r2SCAN+rVV10 run on AgCd₈Sb₁₅ (space group C2, #5) finished: E_f = 0.03 eV per atom
DFT-PBEsol run on epsilon-Cu₃Sn (space group Pmmn, #59) finished: E_f = -0.01 eV per atom [measured: formation enthalpy -32.8 kJ/mol (orthorhombic Cu3Ti type)]